HSE12s gives PuIr3B2 (P6/mmm) (+1.6% biaxial strain in the (0001) plane) a net magnetic moment of 0.92 μB per atom.
rev-vdW-DF2 predicts that NiCl$_3$ (R$\bar{3}$) has a net magnetic moment of 0.25 μB per atom.
SCAN gives MnAgS$_2$ (R3m) (remark: doubtful: the result may owe much to the strain of another method's geometry) a net magnetic moment of 0.51 μB per atom.
DFT-PBEsol gives Fe$_5$TiB$_2$ (Immm) a net magnetic moment of 1.10 μB per atom.